First-principles data

Formula & System & Method & Remark & Result \\
\hline
amorphous multicomponent oxide with In, Ga and Zn cations in a mole ratio of 2:3:1 & O atom (bonded to 1 In, 1 Ga and 1 Zn; 2.84 Å from the defect) at an O vacancy holding two H (charge +2; as one H on metal and a hydroxyl; the missing O was bonded to 1 In and 2 Ga; nearest metals Ga at 1.9 Å, In at 2.1 Å, Ga at 2.5 Å, In at 3.1 Å and Ga at 3.5 Å) & r2SCAN meta-GGA & not checked against measurements; a learned potential made the glass; without the cell's charged background, about 0.2 eV higher per unit of positive charge; with the core hole its sign may differ & initial-state O 1s core-level shift (CLS) from the mean O binding energy in the defect-free film -0.04 eV; ΔE$_B$(O 1s, initial state) with respect to the same site in the defect-free cell 0.11 eV \\
In$_2$O$_3$ in the amorphous state & O atom (neighbours In at 2.11 Å (which has 6 O), In at 2.14 Å (5 O), In at 2.15 Å (6 O), In at 2.25 Å (6 O)), defect-free, melt-quenched sample 6 & r2SCAN meta-GGA & not checked against measurements; a learned potential made the glass & initial-state O 1s core-level shift (CLS) from the mean O binding energy in the defect-free film 0.40 eV \\
a-In-Zn-O (cation ratio In:Zn = 5:1) & O atom (bonded to 4 In; 3.08 Å from the defect) at an O vacancy holding two H (charge +2; as one H on metal and a hydroxyl; the missing O was bonded to 2 In and 1 Zn; nearest metals Zn at 1.9 Å, In at 2.3 Å, In at 2.5 Å, Zn at 2.7 Å and In at 3.4 Å) & r2SCAN meta-GGA & not checked against measurements; a learned potential made the glass; without the cell's charged background, about 0.2 eV higher per unit of positive charge; with the core hole its sign may differ & initial-state O 1s core-level shift (CLS) from the mean O binding energy in the defect-free film 0.01 eV; ΔE$_B$(O 1s, initial state) with respect to the same site in the defect-free cell 0.04 eV \\
a-In-Ga-O (cation ratio In:Ga = 1:5) & O atom (bonded to 1 In and 2 Ga; 2.93 Å from the defect) at an O vacancy holding one H (charge +1; as H on metal; the missing O was bonded to 1 In and 2 Ga; nearest metals Ga at 1.9 Å, Ga at 2.1 Å, In at 2.2 Å, Ga at 3.6 Å and Ga at 3.6 Å) & r2SCAN meta-GGA & not checked against measurements; a learned potential made the glass; without the cell's charged background, about 0.2 eV higher per unit of positive charge; with the core hole its sign may differ & initial-state O 1s core-level shift (CLS) from the mean O binding energy in the defect-free film -0.07 eV; ΔE$_B$(O 1s, initial state) with respect to the same site in the defect-free cell 0.28 eV \\
amorphous multicomponent oxide with In, Ga and Zn cations in a mole ratio of 3:1:1 & O atom (bonded to 3 In and 1 Zn; 3.62 Å from the defect) at interstitial H (charge +1; as a hydroxyl; nearest metals Zn at 2.4 Å, In at 2.6 Å, In at 2.7 Å, In at 2.8 Å and In at 3.4 Å) & r2SCAN meta-GGA & not checked against measurements; a learned potential made the glass; without the cell's charged background, about 0.2 eV higher per unit of positive charge; with the core hole its sign may differ & initial-state O 1s core-level shift (CLS) from the mean O binding energy in the defect-free film 0.31 eV; ΔE$_B$(O 1s, initial state) with respect to the same site in the defect-free cell 0.06 eV \\
a-Ga-Zn-O (cation ratio Ga:Zn = 1:5) & O atom (bonded to 4 Zn; 2.98 Å from the defect) at interstitial H (charge -1; as H on metal; nearest metals Zn at 1.6 Å, Zn at 1.7 Å, Zn at 3.1 Å, Zn at 3.5 Å and Ga at 3.5 Å) & r2SCAN meta-GGA & not checked against measurements; a learned potential made the glass; usually not the lowest form at this charge; includes a lasting rearrangement of the glass; without the cell's charged background, about 0.2 eV higher per unit of positive charge; with the core hole its sign may differ & initial-state O 1s core-level shift (CLS) from the mean O binding energy in the defect-free film -0.14 eV; ΔE$_B$(O 1s, initial state) with respect to the same site in the defect-free cell -0.28 eV \\
a-In-Ga-O (cation ratio In:Ga = 2:1) & O atom (bonded to 1 In and 2 Ga; to 2 In and 2 Ga without the defect; 2.09 Å from the defect) at interstitial H (charge -1; as a hydroxyl; nearest metals Ga at 2.5 Å, In at 2.6 Å, In at 2.7 Å, Ga at 2.8 Å and In at 3.5 Å) & r2SCAN meta-GGA & not checked against measurements; a learned potential made the glass; it may ionize in a larger cell; metals trap two of the electrons, and in HSE06 such forms are almost never as stable as charge +1; without the cell's charged background, about 0.2 eV higher per unit of positive charge; with the core hole its sign may differ & initial-state O 1s core-level shift (CLS) from the mean O binding energy in the defect-free film -0.16 eV; ΔE$_B$(O 1s, initial state) with respect to the same site in the defect-free cell -0.49 eV \\
a-Ga-Zn-O (cation ratio Ga:Zn = 5:1) & O atom (bonded to 2 Ga and 1 Zn; 2.61 Å from the defect) at interstitial H (charge -1; as H on metal; nearest metals Ga at 1.5 Å, Ga at 2.4 Å, Ga at 2.6 Å, Ga at 3.0 Å and Ga at 3.1 Å) & r2SCAN meta-GGA & not checked against measurements; a learned potential made the glass; usually not the lowest form at this charge; without the cell's charged background, about 0.2 eV higher per unit of positive charge; with the core hole its sign may differ & initial-state O 1s core-level shift (CLS) from the mean O binding energy in the defect-free film -0.54 eV; ΔE$_B$(O 1s, initial state) with respect to the same site in the defect-free cell -0.29 eV \\